* Mg15Zn16Al2Si31P64 [C2, No. 5]: LAK calculated band gap Eg 1.48 eV
* ordered In0.5Ga0.5Te [C2/c, No. 15]: r2SCAN+rVV10 calculated band gap Eg 0.64 eV